DFT results

According to r2SCAN+rVV10, substoichiometric polar Pca2_1 Hf0.5Zr0.5O2 with uncompensated oxygen vacancies occupying 1.56% of the O sublattice ((111) film at +2% biaxial strain, one quasi-random Hf16Zr16O63 cell) has a theoretical density of 8.071 g/cm³ and an effective polar phonon frequency of 289 cm⁻¹.
At the optB88-vdW//rev-vdW-DF2 level, the reaction [RuF5]2(g) + 11/2 SiH4(g) → Ru2Si3(s) + 5/2 SiF4(g) + 11 H2(g) (remark: this method missed its lab check, putting depositions too far uphill) shows a reaction energy without zero-point or thermal corrections of -22.62 eV, a reaction free energy at 200 °C with each gas at 1 bar of -26.38 eV, a reaction free energy at 300 °C with each gas at 1 bar of -27.09 eV and a reaction free energy at 400 °C with each gas at 1 bar of -27.83 eV.
According to LAK on r2SCAN geometries, an O atom (bonded to 2 In and 1 Zn; 3.02 Å from the defect) at an O vacancy (charge +2; the missing O was bonded to 4 In; nearest metals In at 2.3 Å, In at 2.3 Å, In at 2.3 Å, In at 2.5 Å and In at 3.3 Å) in amorphous In-Zn mixed oxide with a molar In-to-Zn ratio of 1:1 (remark: such values missed their lab check; a learned potential made the glass; the structure isn't a minimum in HSE06; includes a lasting rearrangement of the glass) has a C_Q (e²qQ/h) of ¹⁷O of 4.65 MHz.
At the HSE06 on r2SCAN geometries level, a Ga atom (bonded to 4 O; 2.75 Å from the defect) at an O vacancy holding one H (charge +1; as H on metal; the missing O was bonded to 1 In and 3 Ga; nearest metals Ga at 1.8 Å, In at 2.0 Å, Ga at 2.5 Å, Ga at 2.7 Å and Ga at 3.0 Å) in amorphous In-Ga mixed oxide with a molar In-to-Ga ratio of 1:1 (remark: such values missed their lab check; a learned potential made the glass) shows a NQCC C_Q for Ga-71 of -18.1 MHz.
According to r²SCAN, an O atom (bonded to 1 Ga and 2 Zn; 2.93 Å from the defect) at interstitial H (charge -1; as H on metal; nearest metals Zn at 1.7 Å, Zn at 1.7 Å, In at 2.6 Å, Ga at 3.3 Å and Zn at 3.3 Å) in amorphous InGaZnO4 (remark: not checked against measurements; a learned potential made the glass; usually not the lowest form at this charge; without the cell's charged background, about 0.2 eV higher per unit of positive charge; with the core hole its sign may differ) has an initial-state O 1s core-level binding energy shift relative to the O average in the defect-free film of -0.46 eV and a defect-induced initial-state shift in the O 1s binding energy of the same atom of -0.08 eV.
According to CCSD(T)//ωB97X-D3(BJ), the gas-phase ligand exchange TiCpCl3 + BH3 → TiHCpCl2 + BH2Cl (remark: not checked against measurements) has a reaction enthalpy ΔHr (298 K) of 53.7 kJ/mol.
According to transition-state theory on optB88-vdW//r2SCAN+rVV10, the reaction AsH3 → AsH2* + H* on p(2×2) asymmetric-dimer structure of clean Si(100) (1.18 nm² cell, gas at 10 Pa) (remark: r2SCAN+rVV10 missed its lab check on sticking probabilities; a lower path may exist) has an Arrhenius activation energy Ea with the adsorbed state as initial state, T = 250 °C of 0.19 eV, a common logarithm of the forward reaction rate coefficient (per second, from the adsorbed state) at 250 °C of 10.6, a log10 kr (reverse reaction, kr in s⁻¹) at 250 °C of -1.0 and a decadic logarithm of the reaction probability per incident molecule at 250 °C of 0.0.
According to HSE06, Ti2P in P-62m (r2SCAN structure) has an areal ballistic conductance for transport normal to the (0001) plane of 0.321 ×10¹⁵ S/m², an areal ballistic conductance for transport normal to the (10-10) plane of 0.346 ×10¹⁵ S/m², an areal ballistic conductance for transport normal to the (11-20) plane of 0.344 ×10¹⁵ S/m² and an areal ballistic conductance for transport normal to the (10-11) plane of 0.326 ×10¹⁵ S/m².
According to HSE06, a Zn atom (bonded to 3 O at 1.87 to 2.06 Å and 1 N at 1.94 Å; bonded to the added N; 1.3 Å into the amorphous In3GaZn2O8 from the interface) at N on O's site with added H (charge +2; 1.6 Å into the amorphous In3GaZn2O8 from the interface) in a stack of a-HfO2/a-In3GaZn2O8 stack (remark: one small model of the interface; includes a wider rearrangement of the stack; a lower structure may be missing) has a ground-state IAO charge of Zn of 1.53 e.
According to DD-r2SCAN, the magnesium–hydrogen complex (Mg_Si–H_i) in alpha-quartz silica in P3221, trigonal (net spin 0 μB at charge +1 and 1 μB at charge 0, in a metastable form at charge 0) (remark: it has rearranged away from the named sites; a lower electronic state was found; such values missed their lab check) has a lattice relaxation energy in charge state +1, starting from the relaxed structure of charge state 0 of 4.11 eV and a lattice relaxation energy in charge state 0, starting from the relaxed structure of charge state +1 of 5.61 eV.
According to RPBE//rev-vdW-DF2, the reaction Mo(C6H6)2* + O* → Mo(C6H6)* + cyclo[CH(O)CHCHCHCHCH]* on Mo(321) (remark: a much lower path may exist; only an estimate, as no saddle converged) has an E_act vs. separately adsorbed reactants of 2.33 eV.
At the r²SCAN level, a near-interface As dangling bond back-bonded to one Al, one Ga and one In in Al2O3/As-terminated In0.5Ga0.5As(001) (0.8 Å into the In0.5Ga0.5As from interface 2, the lower As-terminated (001) face of In0.5Ga0.5As against Al2O3, Fermi level at the VBM of In0.5Ga0.5As, against H2 molecules) (remark: one site in one model; the carrier is trapped on other atoms nearby; not checked against measurements) shows a formation energy in charge state 0, referenced to the H-passivated site of 0.37 eV.
According to r²SCAN, Al on Hf's site next to Si on Hf's site in monoclinic HfO2 in P21/c (charge -1, C1 symmetry, atom: the defect's Si, with 4 O as neighbours) has a largest principal self-force constant with all other atoms frozen of 45.2 eV/Å², a middle eigenvalue of the on-site force-constant matrix with all other atoms held fixed of 40.6 eV/Å² and a smallest eigenvalue of the on-site force-constant matrix with all other atoms held fixed of 28.7 eV/Å².
At the r2SCAN+rVV10 level, C2H6 over Ru(0001) partly covered by a (2×2) O adlayer of one-quarter monolayer in hcp threefold hollows (coverage 0.99 per nm², intact) (remark: not checked against measurements) shows an adsorption energy, negative when adsorption is favourable of -0.53 eV.
At the a collision-limit estimate on PBE0-D3(BJ) level, the gas-phase reaction MnCp(CO)2(PH3) → MnCp(CO)2 + PH3 (remark: not checked against measurements; a ground state's spin is unsure) shows a log10 of the upper limit to the high-pressure-limit rate constant (s⁻¹) at 200 °C of 3.1, a log10 of the upper limit to the high-pressure-limit rate constant (s⁻¹) at 300 °C of 5.8 and a log10 of the upper limit to the high-pressure-limit rate constant (s⁻¹) at 400 °C of 7.8.
According to LDA, wurtzite GaN with Ca on 16.7% of the cation sites and Si on 16.7% of the cation sites ((0001) film at +2% biaxial strain, one quasi-random Ga32Ca8Si8N48 cell) (remark: not checked against measurements) has a unit-cell dimension a of 3.272 angstrom and a c of 5.089 angstrom.
According to r2SCAN+rVV10, SiBr4 adsorbed on the clean NiAl(110) surface (coverage 1.08 per nm², intact) (remark: this method missed its lab check; at best metastable, as a reacted form is lower in r2SCAN+rVV10) has an adsorption energy, negative when adsorption is favourable of -0.47 eV.
At the r2SCAN+rVV10 level, the reaction Si-H + HF → Si-F + H2 of one molecule with one Si-H bond in a-SiN:H ([H] = 20 at.%, cell composition Si44N62H26) (at one 1.49 Å bond picked as typical, with the attacked Si bonded to 1 H and 3 N, and the leaving H to 1 Si, at the transition state) (remark: the glass is a bond-switching model) shows a Bader atomic charge Q of the attacked silicon centre of 3.04 e, a net Bader charge on the departing H of -0.42 e, a Bader charge q of the F from the incoming molecule of -0.79 e and a Bader effective charge of the H atom that undergoes transfer of 0.36 e.
At the r2SCAN+rVV10 level, polar orthorhombic (Pca21) ZrO2 with Lu on 12.5% of the cation sites and Ta on 12.5% of the cation sites (stress-free, one quasi-random Zr24Lu4Ta4O64 cell) shows a mean strain-clamped static permittivity, electronic plus ionic of 25.1, a static dielectric constant for E ∥ a (long axis), clamped cell of 21.7, a strain-clamped static dielectric constant εbb of 27.4 and an ε33^S (static, polar axis c) of 26.3.
According to HSE06 on r2SCAN+rVV10 geometries, a free-standing (100) film of 6 cation layers cut from monoclinic (P21/c) Hf0.5Zr0.5O2 (Hf and Zr in alternate planes, with 1 × (O replaced by 2 F) on each face per 27 Å² cell) (remark: this method missed its lab check; the k-mesh can miss a band edge) has a bulk-referenced ionization potential on the side with the higher vacuum level of 9.92 eV and a bulk-referenced IP of the surface with the lower vacuum energy of 9.79 eV.
At the r2SCAN+rVV10 level, a head-to-tail 90° (011) domain wall in Pca2_1 HfO2 containing the Al_Hf–V_O defect complex (a twin that exchanges b and c, by the operation (a,c,b), charge +1, defect at (0, 0, 0) and (0.25, -0.25, -0.25) of the non-polar parent's cell, 3-fold O site, one defect per 74 Å² of wall) (remark: not checked against measurements; the periodic cell distorts the wall's potential step; uncorrected for its images' field, which can attract the wall) shows an unsigned energy difference of the defect between the two domains of 0.000 eV.
According to LAK on r2SCAN geometries, an O atom (bonded to 1 Ga and 2 Zn; 3.17 Å from the defect) at an O vacancy (charge 0; the missing O was bonded to 1 Ga and 2 Zn; nearest metals Ga at 1.4 Å, Zn at 1.6 Å, Zn at 2.2 Å, Ga at 3.1 Å and Ga at 3.5 Å) in amorphous Ga-Zn oxide (Ga:Zn = 1:1) (remark: such values missed their lab check; a learned potential made the glass) has a C_Q (e²qQ/h) of ¹⁷O of 4.10 MHz.
At the transition-state theory with Eckart tunneling on ωB97M-V//ωB97X-D3(BJ) level, the gas-phase reaction Ti(N(CH3)2)4 + cyclo[NHSiH2NHSiH2] → Ti(cyclo[NSiH2NHSiH2])(N(CH3)2)3 + HN(CH3)2 (second reactant: a molecular model of a silazane ring of two Si; surface modeled: silicon nitride) (remark: not checked against measurements; a structure keeps a stray imaginary mode) shows a common logarithm of the limiting high-pressure reaction probability per collision at 100 °C of -11.3, a common logarithm of the limiting high-pressure reaction probability per collision at 200 °C of -10.3, a common logarithm of the limiting high-pressure reaction probability per collision at 300 °C of -9.7 and a common logarithm of the limiting high-pressure reaction probability per collision at 400 °C of -9.2.
At the ωB97M-V//ωB97X-D3(BJ) level, the gas-phase dissociation InMe3(NHMe2)⁺ → InMe3⁺ + HNMe2 (remark: not checked against measurements) shows a dissociation energy (T = 0 K) of 1.46 eV.
According to rev-vdW-DF2, gaseous ZrC8H24N4 in the saturated vapor over solid Zr2(NMe2)8 (molecular crystal, space group C2/c, 2 formula units per primitive cell, hypothetical packing copied from the Hf analogue) (remark: this method missed its lab check on differences between like compounds; melting and decomposition are ignored; this method overstates metal-organics' vapor pressures, on average over tenfold; a very soft mode may overstate the entropy and pressure; this functional's sublimation energies depend on the pseudopotentials) has a molar fraction at a saturation vapour pressure of 1 Torr of 1.
According to r2SCAN+rVV10, monoclinic (P21/c) ZrO2 with Ca on 3.12% of the cation sites and Nb on 6.25% of the cation sites (stress-free, one quasi-random Zr29Nb2CaO64 cell) has a Born effective charge Z* of Nb (average) of 6.29 e, a Born effective charge Z* of Zr (average) of 5.33 e, a Born effective charge Z* of Ca (average) of 2.55 e and a Born effective charge Z* of O (average) of -2.65 e.
According to transition-state theory on optB88-vdW//r2SCAN+rVV10, the reaction Ru(tmm)(CO)3 → C7H5O3Ru* + H* (by C-H scission; Ru(tmm)(CO)3 = tricarbonyl(trimethylenemethane)ruthenium) at a full inhibitor layer of aniline (bound by aniline → C6H6N* + ½ H2; 2.0 per nm²), less one molecule per cell, on clean Co(0001) surface (1.47 nm² cell, gas at 10 Pa) (remark: not checked against measurements; from a constrained structure, not a true saddle; other bonds change too; the inhibitors move aside, over an unknown barrier; the top may be a constrained point on the way into the layer; with estimated vibrations) has a common logarithm of the forward reaction rate coefficient (per second, from the adsorbed state) at 250 °C of 5.4.
According to RPBE on r2SCAN+rVV10 geometries, isolated Ni atom on suspended pristine single-layer h-BN (remark: not checked against measurements) has an Eb for penetration through the sheet, from the landing site of 4.95 eV.
According to r2SCAN+rVV10, the reaction AsH3(g) → AsH2* + H* (dissociative adsorption) at the two atoms of one dimer (bare Si and bare Si) on clean Si(001)-2×1 with a single Sn atom immediately beneath the site (2.36 nm² cell) has a zero-point energy correction to the transition-state energy relative to the separated reactants of -0.01 eV and a change in the product's energy relative to the separated reactants on including ZPE of 0.07 eV.
According to HSE06, an N dangling bond (backed by two Si and one Ga) near the interface of Si3N4 on the polar faces of GaN (1.5 Å into the amorphous Si3N4 from interface 1, the Ga face, (0001), of GaN against Si3N4, total charge 0, reaction: N• + H2 → N-H + H) (remark: one path at one site in one model; the bonds that change differ from those named; the released atom ends up bonded, not free; not checked against measurements) has a final-state energy relative to the isolated neutral dangling bond and gas-phase H2 of -0.90 eV and a reaction energy at infinite separation of reactants and products of -0.43 eV.
According to LAK on r2SCAN geometries, Sn-doped InGaZnO4 (R3m, 6.25% of Zn sites, 7.7×10²⁰ cm⁻³) (crystal with Ga and Zn in separate layers, periodic array of neutral dopants, at the undoped r2SCAN lattice, no spin-orbit coupling) (remark: not checked against measurements; its carriers just fill a band of the ordered array, and might be free in a random alloy) has a VBM energy of the doped crystal relative to the pristine VBM, after alignment at the host cores of -0.069 eV, a retained spectral weight at the valence band maximum (VBM) of 87 %, a Sn character of the VBM of 0.1 %, a conduction-band shift ΔEc relative to the undoped crystal, aligned at the host cores of -0.160 eV, a spectral weight PKm(k) of the conduction band edge state of 95 % and a percentage contribution of tin to the conduction band minimum (CBM) of 4.1 %.
At the r2SCAN-D4//ωB97X-D3(BJ) level, the gas-phase ion-pair formation e⁻ + ScCl2(OEt) → ScCl2⁻ + OEt⁺ (rearranged) + e⁻ (remark: not checked against measurements) shows a 0 K thermochemical threshold energy of 9.97 eV.